With DFT (r2SCAN), we obtain for TiFe4Si3 (P4/mmm) (at 300 K) a lattice thermal conductivity within one 100 nm grain (a) of 30 W/(m K), a lattice thermal conductivity within one 100 nm grain (b) of 30 W/(m K) and a lattice thermal conductivity within one 100 nm grain (c) of 28 W/(m K).